DFT results

a rhombohedral Mo4W8V(10-11) slab (R-3m) (slab thickness = 7.6 Å) was studied in HSE06 hybrid DFT, where its density of states within about 0.2 eV of the Fermi energy equals 0.605 states/eV per atom.

Within r2SCAN+SOC, the (110) surface of Ba5Ga (P4/mmm) (5.8 Å film) is found to have a density of states within about 0.2 eV of the Fermi energy of 1.522 states/eV per atom.

The (110) surface of ZrPdNiSn (F-43m) (4.5 Å film) was studied in DFT-LDA, where its density of states within about 0.2 eV of the Fermi energy equals 0.875 states/eV per atom.

Within r2SCAN meta-GGA, cubic AlFeMnV (F-43m) (remark: doubtful) is found to have a density of states within about 0.2 eV of the Fermi energy of 0.552 states/eV per atom, a mean magnitude of the group velocity on the Fermi surface of 2.253 10⁵ m/s, a spin polarization ratio near the Fermi energy of -99.11 % and a largest atomic spin magnetic moment of 1.474 Bohr magnetons.

Within HSE06 hybrid DFT, ThAu2Si2 (I4/mmm) is found to have a density of states within about 0.2 eV of the Fermi energy of 0.244 states/eV per atom.

Within r2SCAN meta-GGA, the (111) surface of Ca8Rh (Fm-3m) (6.4 Å film) (remark: doubtful) is found to have a density of states within about 0.2 eV of the Fermi energy of 0.862 states/eV per atom.

cubic GaRh3 (Pm-3m) was studied in HSE06 hybrid DFT, where its density of states within about 0.2 eV of the Fermi energy equals 0.641 states/eV per atom and its mean magnitude of the group velocity on the Fermi surface equals 4.754 10⁵ m/s.

an orthorhombic Sn2Au2CuAg(110) slab (Cmme) (slab thickness = 8.0 Å) was studied in r2SCAN+SOC, where its density of states within about 0.2 eV of the Fermi energy equals 0.382 states/eV per atom.

Within r2SCAN meta-GGA, trigonal Cu7Ni2 (P-31m) is found to have a density of states within about 0.2 eV of the Fermi energy of 0.507 states/eV per atom.

a monoclinic ZnCu5Au4(010) slab (C2/m) (slab thickness = 5.8 Å) was studied in HSE06 hybrid DFT, where its density of states within about 0.2 eV of the Fermi energy equals 0.273 states/eV per atom.

an orthorhombic Al8RhIr2(001) slab (Immm) (slab thickness = 11.4 Å) was studied in HSE12s, where its density of states within about 0.2 eV of the Fermi energy equals 0.257 states/eV per atom.

a tetragonal PdNbTi2(110) slab (P4/mmm) (slab thickness = 9.0 Å) was studied in HSE06 hybrid DFT, where its density of states within about 0.2 eV of the Fermi energy equals 0.828 states/eV per atom.

Within HSE06 hybrid DFT, a cubic HfGe(001) slab (Fm-3m) (slab thickness = 21.5 Å) is found to have a density of states within about 0.2 eV of the Fermi energy of 0.159 states/eV per atom.

A slab cut parallel to the (001) plane of CuAu2 (thickness ≈ 11 Å, Pd substituted for the outermost Au) was studied in HISS, where its density of states within about 0.2 eV of the Fermi energy equals 0.255 states/eV per atom.

a cubic AlAg(001) slab (Fd-3m) (slab thickness = 4.0 Å) was studied in MS-PBEl (remark: doubtful: the k-mesh, or the interpolation on it, may be too coarse), where its density of states within about 0.2 eV of the Fermi energy equals 0.425 states/eV per atom.

ZrIrCoZn (F-43m) was studied in MS-PBEl, where its density of states within about 0.2 eV of the Fermi energy equals 0.217 states/eV per atom and its mean magnitude of the group velocity on the Fermi surface equals 3.048 10⁵ m/s.

tetragonal NiNb8 (I4/mmm) was studied in HSEsol, where its density of states within about 0.2 eV of the Fermi energy equals 0.732 states/eV per atom.

Within DFT-LDA, tetragonal Os2PuSi2 (I4/mmm) is found to have a density of states within about 0.2 eV of the Fermi energy of 2.189 states/eV per atom, a spin polarization ratio near the Fermi energy of 73.89 % and a largest atomic spin magnetic moment of 4.740 Bohr magnetons.

a tetragonal HfAsP(100) slab (P4/nmm) (slab thickness = 14.3 Å) was studied in r2SCAN+SOC, where its density of states within about 0.2 eV of the Fermi energy equals 0.301 states/eV per atom.

a tetragonal PdLaSb2(100) slab (P4/nmm) (slab thickness = 6.7 Å) was studied in DFT (PBEsol), where its density of states within about 0.2 eV of the Fermi energy equals 0.778 states/eV per atom.

Within r2SCAN meta-GGA, a slab cut parallel to the (100) plane of HfNiAs2 (~10 Å thick, indexed on the ordered crystal's axes, outermost As replaced by Sb) is found to have a density of states within about 0.2 eV of the Fermi energy of 0.626 states/eV per atom.

a tetragonal PdLiH(110) slab (P4/mmm) (slab thickness = 21.4 Å) was studied in WC, where its density of states within about 0.2 eV of the Fermi energy equals 0.143 states/eV per atom.

Within SOGGA, the (100) surface of CaCuSn (P4/nmm) (11.1 Å film) is found to have a density of states within about 0.2 eV of the Fermi energy of 0.389 states/eV per atom.

Within HSE06 hybrid DFT, a hexagonal MgCa5(11-20) slab (P-6m2) (slab thickness = 7.6 Å) (remark: doubtful) is found to have a density of states within about 0.2 eV of the Fermi energy of 0.782 states/eV per atom.

Within vdW-DF2, a 2D sheet of monoclinic AgSeO3 (P21/m) (2 layers thick) is found to have a density of states within about 0.2 eV of the Fermi energy of 0.635 states/eV per atom.

a cubic Zn2AgSc(110) slab (Fm-3m) (slab thickness = 18.0 Å) was studied in vdW-DF-cx, where its density of states within about 0.2 eV of the Fermi energy equals 0.412 states/eV per atom.

a trigonal ZnPd2Ba6(11-20) slab (P-31m) (slab thickness = 3.9 Å) was studied in HISS, where its density of states within about 0.2 eV of the Fermi energy equals 0.863 states/eV per atom.

monoclinic RuNb4 (C2/m) was studied in HSE06 hybrid DFT, where its density of states within about 0.2 eV of the Fermi energy equals 0.593 states/eV per atom.

a tetragonal Sn4Au5(001) slab (I4/m) (slab thickness = 8.1 Å) was studied in OFR2 (remark: doubtful), where its density of states within about 0.2 eV of the Fermi energy equals 0.410 states/eV per atom.

Within PBEsol+SOC, a slab cut parallel to the (001) plane of AgPd6Fe2 (roughly 8 angstroms thick, using the ordered phase's crystallographic axes) is found to have a density of states within about 0.2 eV of the Fermi energy of 0.743 states/eV per atom, a largest atomic spin magnetic moment of 3.349 Bohr magnetons and a max. abs. orbital moment on a single atom of 0.080 Bohr magnetons.

Within DFT (PBEsol), a slab cut parallel to the (10-10) plane of Ga5Ba (thickness ≈ 8 Å, Au substituted for the outermost Ga) (remark: doubtful) is found to have a density of states within about 0.2 eV of the Fermi energy of 0.428 states/eV per atom.

Within DFT-LDA, a Heusler Fe2MnGe(110) slab (slab thickness = 7.9 Å) (remark: doubtful) is found to have a density of states within about 0.2 eV of the Fermi energy of 1.153 states/eV per atom, a spin polarization ratio near the Fermi energy of 46.19 % and a largest atomic spin magnetic moment of 2.592 Bohr magnetons.